Calculated properties

crystal	space group	case	theory	remark	result
rhombohedral Al$_{3}$In$_{4}$N$_{2}$Sb$_{5}$	R3m, #160	-	MACE-MPA-0 (machine-learned potential)	-	volume per atom 27.1 Å³/atom
tetragonal ordered Sr$_{0.75}$Ca$_{0.25}$Br$_{2}$	I4/mmm, #139	+3% uniaxial strain parallel to [001]	PET-MAD-S 1.6 (machine-learned potential)	without LO-TO splitting	ω$_{max}$(Γ) 164 cm⁻¹
tetragonal CuRuMo	I4mm, #107	fixed TaRuCu cell	r²SCAN	-	density of states N(E) averaged over approximately E$_{F}$ ± 0.2 eV 1.156 states/eV per atom; Fermi-surface average of v$_{F}$ 2.159 10⁵ m/s; unscreened plasma energy averaged over polarisation directions 3.646 eV; ω$_{p}$ (basal plane) 3.764 eV; Drude plasma frequency for light polarized along c 3.400 eV; mean ρ$_{0}$ × λ over crystal directions 10.57 10⁻¹⁶ Ω m²
ZrHfAlC	P-3m1	-	GGA-PBEsol	-	elastic stiffness coefficient c$_{33}$ 251.8 GPa; elastic stiffness coefficient c$_{44}$ 101.4 GPa; ν$_{VRH}$ 0.198; aggregate compressional wave velocity V$_{P}$ 5.988 km/s; polycrystalline transverse sound velocity 3.673 km/s; Θ$_{D}$ (elastic) 472.9 K
hexagonal ZnAgY	P$\bar{6}$m2, #187	-	GGA-PBEsol	-	density of states N(E) averaged over approximately E$_{F}$ ± 0.4 eV 0.733 states/eV per atom; highest Gamma-point phonon wavenumber of the calculated cell 188.6 cm⁻¹; unscreened plasma energy averaged over polarisation directions 5.173 eV; ω$_{p}$ (basal plane) 5.321 eV; Drude plasma frequency for light polarized along c 4.862 eV; mean ρ$_{0}$ × λ over crystal directions 10.39 10⁻¹⁶ Ω m²
tetragonal Hf$_{2}$Ge	I4/mcm, #140	(001) biaxial strain, ε = -2%	PET-OMat-S (machine-learned potential)	without LO-TO splitting	ω$_{max}$(Γ) 247 cm⁻¹
Sn3TeSe5	R3	-1.5% biaxial strain in the (0001) plane	LDA	-	theoretical energy band gap 0.00 eV
rhombohedral MoCr$_{3}$Nb$_{2}$	R$\bar{3}$m, #166	(0001) biaxial strain, ε = +1%	HSE	-	density of states N(E) averaged over approximately E$_{F}$ ± 0.2 eV 0.603 states/eV per atom; E$_{strained}$ − E$_{unstrained}$ 3.072 meV per atom; average in-plane normal stress (+ tensile, − compressive) 3.318 GPa
paraelectric barium aluminum oxide	-	-1.5% uniaxial strain parallel to [1$\bar{1}$00]	rigid-ion Morse (force field)	-	lowest zone-centre optic mode frequency (negative when imaginary) 54.04 cm⁻¹
cubic TaFeF$_{6}$	Fm$\bar{3}$m, #225	uniaxial strain ∥ [001]: +2%, transverse dimensions constant	GGA-PBEsol	-	lowest zone-centre optic mode frequency (negative when imaginary) 49.44 cm⁻¹
orthorhombic titanium orthosilicate	Cmmm, #65	-	vdW-DF2	-	hole effective mass m$_{h}$* harmonically averaged over directions 1.843 m0
rhombohedral Zn$_{3}$Pb$_{2}$S$_{2}$Se$_{3}$	R3m, #160	-	optB86b-vdW	doubtful: it includes the strain energy of another functional's geometry	E$_{form}$ -0.55 eV per atom